r²SCAN+U predicts that La2Mn3Sb3O14 in C2/m has a NN Sb–O separation of 1.93 Å, a NN Mn–O separation of 1.94 Å and a NN La–O separation of 2.34 Å.

r²SCAN gives O2Se in P41212, no. 92 a NN Se–O separation of 1.67 Å.